When the aqueous species WCl(OH)5²⁻ (octahedrally coordinated, triplet spin state) is calculated with ωB97M-V/SMD//B3LYP-D4 with no outer waters, the IAO net charge q(W) is 1.63 e, the IAO-derived charge of ligand Cl is -0.67 e, the average intrinsic atomic orbital (IAO) charge per OH ligand is -0.59 e, the maximum hydrogen IAO charge is 0.373 e and the net spin population (α − β) on W is 1.85.
When aqueous [WO2(C2H2O3)(OH)]⁻ (distorted square pyramidal, singlet, ligand bound by 1 alcohol O and 1 carboxyl O; ligand, in any protonation state: glycolate) is calculated with ωB97M-V/SMD//B3LYP-D4 with no outer waters, the IAO net charge q(W) is 2.08 e, the intrinsic atomic orbital charge on the glycolate ligand is -1.12 e, the IAO charge on the hydroxide ligand is -0.43 e, the mean IAO charge per oxido ligand is -0.76 e and the maximum hydrogen IAO charge is 0.410 e.